According to r2SCAN+rVV10 shifted to the HSE06 gap, K₂MgSnTe₄ in I-42m, No. 121 has a refractive index at 589 nm (E ⊥ c) of 2.81 and a c-axis refractive index at 589 nm of 3.16.
According to r2SCAN+rVV10 shifted to the HSE06 gap, Cs₂AgCuCl₄ in Fddd, No. 70 has an a-axis refractive index at 589 nm of 1.77, a refractive index for 589 nm light polarised parallel to the b-axis of 1.75 and a c-axis refractive index at 589 nm of 1.73.